B₆PN₅ [P31m, no. 157] by PBEsol → mean electron mass 0.40 electron masses
BaSrCd₂As₄O₁₄ [P1, no. 1] by PBEsol → mean electron mass 0.37 electron masses
Pb₆SeTe₅ [P3̄m1, no. 164] by PBEsol (remark: doubtful) → mean electron mass 0.12 electron masses
Na₃AgF₄ [Pm3̄m, no. 221] by PBE+D3(BJ) → mean electron mass 0.50 electron masses
Ti₂N₂O [Cc, no. 9] by PBEsol (remark: doubtful) → mean electron mass 1.40 electron masses
NaLaZrTiO₆ [P2/m, no. 10] by PW91 → mean electron mass 0.72 electron masses
ScSbSe₂Te [R3m, no. 160] by PBE+D3(BJ) → mean electron mass 0.55 electron masses
Sn2SSe3 [Cm], sheet, 3 layers by PBEsol+D3 (remark: doubtful) → mean electron mass 0.35 electron masses